With r2SCAN+rVV10, we obtain for Cs3MgBr6 (space group Cmc21) an E_f of -1.69 eV/atom.
With r²SCAN, we obtain for Sr2Mg2GeSi (space group P4mm) an average volume per atom of 26.0 A^3/atom.
Calculations on Y2Fe2RhIr2B4 (space group Fmmm) with r²SCAN yield a density of states at the Fermi level of 0.48 per eV per atom.
Calculations on MnIr4Al3 (space group I4/mmm) with r²SCAN yield a shear modulus of 132 GPa, a tensile modulus of 336 GPa, a negative ratio of transverse to axial strain of 0.27, a calculated density of 13.8 g cm⁻³, a bulk modulus of elasticity of 243 GPa and an elastic anisotropy index Aᵁ of 0.10.
With r2SCAN+U, we obtain for MgV5O10 (space group P1) an average volume per atom of 11.0 A^3/atom.
Calculations on KLiAg2Cl6 (space group P1) with r2SCAN+rVV10 yield a real part ε_1 of the complex permittivity for 633 nm light of 0.14 and an imaginary part of the dielectric function at 633 nm of 2.7.
With r²SCAN, we obtain for Nb2CoNi3 (space group P63/mmc) an E_f of -0.14 eV/atom.
With r²SCAN, we obtain for YFeCo3B (space group P6/mmm) an E_f of -0.25 eV/atom.
Calculations on LaHf2Ir2 (space group I4/mmm) with r²SCAN yield a density of states at the Fermi level of 0.84 per eV per atom.
With r²SCAN, we obtain for La2PdSn6 (space group Amm2) a density of states at the Fermi level of 0.28 per eV per atom.
With r²SCAN, we obtain for TiMnB3 (space group Cmcm) a bulk modulus B of 240 GPa.
Calculations on Ag2CdP2S6 (space group C2/c) with r2SCAN+rVV10 yield a Bader volume averaged over Ag sites of 21.4 Å3, a Bader volume averaged over Cd sites of 16.7 Å3, a Bader volume averaged over P sites of 11.4 Å3 and a Bader volume averaged over S sites of 25.6 Å3.